First-principles data

ωB97M-V//r2SCAN+rVV10 gives H2O adsorbed on a full inhibitor layer of benzotriazole (bound by benzotriazole + OH* → C6H4N3* + H2O; 2.1 per nm²) on amorphous SiO2 with 4.1 OH/nm² (in-plane cell area 1.45 nm²) (remark: r2SCAN+rVV10 missed its lab check on layers' densities and losses; one patch of a glass that a learned potential made; the slab has a lower form) a molecular adsorption energy (negative if bound) of -0.68 eV.
optB88-vdW//r2SCAN+rVV10 gives (2,4-dimethylpentadienyl)(ethylcyclopentadienyl)ruthenium adsorbed on a full inhibitor layer of butanethiol (bound by BuSH → C4H9S* + ½ H2; 5.6 per nm²), less one molecule per cell, on TiN (100), bare (in-plane cell area 1.78 nm²) (remark: not checked against measurements; its electronic state is in doubt; the reference layer relaxed to a lower form) a molecular adsorption energy (negative if bound) of -0.76 eV.